Computed values

Compound; Symmetry; System; Method; Result
Sc2In2Ti3N4; R-3m, no. 166; -; r2SCAN; total magnetic moment per atom 0.0 μ_B/atom
ilmenite-type ZnGeO3; -; -; r2SCAN; total magnetic moment per atom 0.0 μ_B/atom
B2 YIn; Pm-3m; -; r2SCAN; "volumetric mass density 6.39 g/cm³; energy relative to competing phases 17 meV/atom; cohesive energy 3.86 eV/atom; DOS at EF 0.46 per eV per atom"
⅔ F + ⅓ H on diamond (111) at −1.7% strain; -; -; PBEsol; surface grafting energy 0.705 eV per site
Hg2(SO3)(SO4); Pm, no. 6; -; r2SCAN; V/N 14 Å³ per atom
(10-11)-oriented Th5Sn4 surface; P63/mcm, no. 193; -; PBE; surface formation energy 1.2 J m⁻²
RbSiHSe; P21/m, no. 11; -; HSE06; calculated minimum direct energy gap 1.48 eV
Ba3Cd2Zn4O9; Immm, no. 71; -; r2SCAN; V/N 14 Å³ per atom
(013)-oriented Ba2NiP surface; Amm2, no. 38; nonmagnetic calculation; r2SCAN; surface formation energy 0.4 J m⁻²
PbCuI3; P3m1; orbitals: Cu I Pb; r2SCAN+rVV10; relative Pb-p weight at the conduction band edge of the isolated layer 74 %
Mg3Ni7B2; R-3m, no. 166; -; r2SCAN; V/N 12 Å³ per atom
AcCuSe2; Pnma, no. 62; H interstitial; r2SCAN, against HSE06's band edges; "depth of the deepest CTL from the closest band edge 0.43 eV; donor level below the CBM 0.43 eV; Hi acceptor level above the VBM 1.01 eV"
BaSc2Te4; Pnma; -; r2SCAN+rVV10; total magnetic moment per atom 0.0 μ_B/atom
Li3InO3; R-3; interstitial H; the study of a defect in HSE06 (on r2SCAN's structures); "depth of the defect donor level from the conduction band edge (HSE06 hybrid functional) 0.09 eV; defect acceptor charge transition level (CTL) relative to EV from the HSE06 hybrid functional 4.68 eV; distance of the deepest charge transition level from the closer band edge, calculated with HSE06 0.09 eV"
(210)-oriented rocksalt SnAs surface; Fm-3m, no. 225; -; PBE; surface formation energy 0.4 J m⁻²
PtCu; P4/mmm; (102) surface; PBE; surface formation energy 1.7 J m⁻²
PtCdSi; P4/nmm, no. 129; -; r2SCAN; "volumetric mass density 10.04 g/cm³; energy relative to competing phases -14 meV/atom; cohesive energy 4.28 eV/atom; DOS at EF 0.33 per eV per atom"
half-Heusler ZrPdBi; -; -; r2SCAN+rVV10; V/N 23 Å³ per atom
TiPt5P; P4/mmm, no. 123; -; r2SCAN; "volumetric mass density 16.45 g/cm³; energy relative to competing phases 4 meV/atom; cohesive energy 5.94 eV/atom; DOS at EF 0.50 per eV per atom"
Th2Au; I4/mcm; -; PBE; formation enthalpy -0.4 eV/atom
yellow-phase CsSnI3; Pnma, no. 62; H interstitial; r2SCAN+rVV10, against HSE06's band edges; "donor level below the CBM 1.65 eV; Hi acceptor level above the VBM 1.03 eV; depth of the deepest CTL from the closest band edge 1.03 eV"
wz-AlN (thickness t = 10 µm, doping N = 5 × 10¹⁶ cm⁻³); -; -; Quantum ESPRESSO (PBE); "breakdown voltage VB 1870 V; log₁₀ tunnelling current density at breakdown -3.37 A/cm²; electric field F at αe = 10⁴ cm⁻¹ 5.47 MV/cm; hole impact ionization threshold energy 5.52 eV"
Tl2Cu2GeS4; Ibam, no. 72; -; HSE06+D3; calculated band-gap energy 1.4 eV
BaRh3B2; P6/mmm, no. 191; -; PBE; total magnetic moment per atom 0.0 μ_B/atom